Calculated properties

Compound	System	Functional	Remark	Result
fragmentation of surface-bound SiIN(C(CH3)(NCH3))(CH3) into SiI and N,N'-dimethylacetamidinate (Me-amd) adsorbates on MnP-type RhSi(011) with silicon termination (lattice constants b < a < c)	Me-amd: N,N'-dimethylacetamidinate	harmonic transition-state theory on RPBE//rev-vdW-DF2	a lower minimum than the products' lies just after the saddle	log10 of the reverse rate constant in s⁻¹ at 300 °C, per site at unit coverages 6.9
the reaction BN* → B* + N* on Si-terminated tetragonal MoSi2(112)	-	harmonic transition-state theory on optB88-vdW//rev-vdW-DF2	the same calculation in rev-vdW-DF2 missed its lab check on barriers; the surface itself rearranges; an adsorbed atom has sunk below the surface	log10 of the reverse rate constant in s⁻¹ at 300 °C, per site at unit coverages 0.2
cyclo[CH2CH2CH2CH2CH2]* → cyclo[CH2CH2CH2CH2CH]* + H* on Si-terminated C54-TiSi2(111)	-	harmonic transition-state theory on RPBE//rev-vdW-DF2	-	log10 of the reverse rate constant in s⁻¹ at 300 °C, per site at unit coverages 1.1; common logarithm of the reaction probability per molecule striking the surface from the gas at 300 °C -20.7
decomposition of adsorbed Al(CH3)Cl2 to adsorbed AlCl2 and adsorbed CH3 on the Ru(0001) surface	-	harmonic transition-state theory on RPBE//rev-vdW-DF2	no saddle, as the path falls straight to the products	log10 of the reverse rate constant in s⁻¹ at 300 °C, per site at unit coverages 9.8; common logarithm of the reaction probability per molecule striking the surface from the gas at 300 °C 0.0
the reaction O2* → 2 O* on Ir(111) precovered with 1.9 acac per nm²	1.61 nm² cell, acac: acetylacetonate	harmonic transition-state theory on r2SCAN+rVV10//rev-vdW-DF2	the same calculation in rev-vdW-DF2 missed its lab check on clean surfaces' barriers; the barrier may be too high, as the path starts above the reactants' lowest state	log10 of the reverse rate constant in s⁻¹ at 300 °C, per site at unit coverages -10.3
the reaction MoCl3* → MoCl2* + Cl* on Mo(321)	-	harmonic transition-state theory on optB88-vdW//rev-vdW-DF2	the same calculation in rev-vdW-DF2 missed its lab check on barriers; no saddle, as the path falls straight to the products; a reactant or product has no intact minimum; further bonds break past the saddle	log10 of the reverse rate constant in s⁻¹ at 300 °C, per site at unit coverages 4.5
CNH* → CN* + H* on the Mo/N-terminated β-Mo2N(001) surface	-	harmonic transition-state theory on rev-vdW-DF2	this method missed its lab check on barriers	log10 of the reverse rate constant in s⁻¹ at 300 °C, per site at unit coverages 3.1
CH3N(C)CH2CHNC* fragmentation step giving CH3N(C)CH2CH* + CN* on a CoAl(110) slab with an Al/Co mixed termination	-	harmonic transition-state theory on RPBE//rev-vdW-DF2	the program warned about an electronic state	log10 of the reverse rate constant in s⁻¹ at 300 °C, per site at unit coverages 1.5
Si2Cl6(a) → SiCl2SiCl3(a) + Cl(a) on Si-terminated CoSi2(111) predosed to a coverage of 2.7 Co atoms/nm²	1.12 nm² cell	harmonic transition-state theory on RPBE//rev-vdW-DF2	an adsorbate has partly split; DFT didn't follow the whole path; the saddle is mainly another motion than the bond's breaking	log10 of the reverse rate constant in s⁻¹ at 300 °C, per site at unit coverages 0.0
the reaction CNH* → NH* + C* on Co/Si-terminated CoSi(100)	-	harmonic transition-state theory on optB88-vdW//rev-vdW-DF2	the same calculation in rev-vdW-DF2 missed its lab check on barriers; the surface itself rearranges	log10 of the reverse rate constant in s⁻¹ at 300 °C, per site at unit coverages 2.5
dissociation of adsorbed AlH(CH3)2I into adsorbed AlH(CH3)I and CH3 on the Al-terminated Al3Ti(110) surface	-	harmonic transition-state theory on r2SCAN+rVV10//rev-vdW-DF2	the same calculation in rev-vdW-DF2 missed its lab check on barriers; only an estimate, as no saddle converged	log10 of the reverse rate constant in s⁻¹ at 300 °C, per site at unit coverages 10.3
the reaction NbH3Cp2* + H* → NbH3(Cp)* + CpH* on Si-terminated NbSi2(10-12)	-	harmonic transition-state theory on r2SCAN+rVV10//rev-vdW-DF2	the same calculation in rev-vdW-DF2 missed its lab check on barriers; the surface itself rearranges; the saddle is only one stage's, and another may be higher; the barrier may be far too high, as the path may not begin at the reactant's lowest pose; DFT didn't follow the whole path	log10 of the reverse rate constant in s⁻¹ at 300 °C, per site at unit coverages -13.2
the reaction Rh(cyclo[CH2CHCHCHCHCH])(MeCp)* → Rh(MeCp)* + cyclo[CH2CHCHCHCHCH]* on Rh(211)	-	harmonic transition-state theory on r2SCAN+rVV10//rev-vdW-DF2	the same calculation in rev-vdW-DF2 missed its lab check on barriers; the slab's lower magnetic state isn't used	log10 of the reverse rate constant in s⁻¹ at 300 °C, per site at unit coverages 5.8
hydrogen abstraction from H2O* by hfac* yielding OH* and Hhfac* on the (111) face of copper	Hhfac: hexafluoroacetylacetone (enol), hfac: hexafluoroacetylacetonate	harmonic transition-state theory on r2SCAN+rVV10//rev-vdW-DF2	the same calculation in rev-vdW-DF2 missed its lab check on barriers	log10 of the reverse rate constant in s⁻¹ at 300 °C, per site at unit coverages 12.9
Al(C2H5)3Cl* fragmentation step giving Al(C2H5)2Cl* + C2H5* on an IrAl(110) slab with an Al/Ir mixed termination	-	harmonic transition-state theory on optB88-vdW//rev-vdW-DF2	the same calculation in rev-vdW-DF2 missed its lab check on barriers; the barrier may be far too high, as the path may not begin at the reactant's lowest pose; the path may not begin at the reactant's pose; no saddle was found on the path	log10 of the reverse rate constant in s⁻¹ at 300 °C, per site at unit coverages 1.5
surface reaction Al(C2H5)2* + TiBr4* → Al(C2H5)2Br* + TiBr3* on the Al-terminated γ-TiAl(110) surface	-	harmonic transition-state theory on RPBE//rev-vdW-DF2	may include the slab's own magnetism; the program warned about an electronic state; a reactant or product has no intact minimum	log10 of the reverse rate constant in s⁻¹ at 300 °C, per site at unit coverages 10.0
Al(CH3)2Cl* → Al(CH3)2* + Cl* on Al-terminated θ-CuAl2(001) with 21.9 Cu/nm² preadsorbed	1.46 nm² cell	harmonic transition-state theory on rev-vdW-DF2	this method missed its lab check on clean surfaces' barriers; the surface itself rearranges; the layer rearranges into a lower form than its reference; an adsorbed state may be short-lived; the layer has a lower arrangement that the search missed; the barrier may be too high, as the path starts above the reactants' lowest state; counts from the reactant's rearranged layer; the top may be too high, as its layer is in a higher form than the reactant's; the layer is metastable	log10 of the reverse rate constant in s⁻¹ at 300 °C, per site at unit coverages 4.6
surface decomposition of SiH2I* to SiH2* + I* on the Si termination of TaSi2(10-12)	-	harmonic transition-state theory on RPBE//rev-vdW-DF2	the surface itself rearranges	log10 of the reverse rate constant in s⁻¹ at 300 °C, per site at unit coverages 7.7
SiHN(C(CH3)(NCH(CH3)2))(CH(CH3)2)* → iPr-amd* + SiH* on the Ni/Si-terminated NiSi(111) surface	iPr-amd: N,N'-diisopropylacetamidinate	harmonic transition-state theory on RPBE//rev-vdW-DF2	the saddle has no imaginary mode on a rigid slab	log10 of the reverse rate constant in s⁻¹ at 300 °C, per site at unit coverages 1.7